crystal  space group  functional  formation enthalpy [eV/atom]
Zr<sub>3</sub>Ta<sub>2</sub>AlC<sub>2</sub>  P3m1, #156  SCAN  -0.51
SrZnGa  Imm2  DFT-r2SCAN  -0.43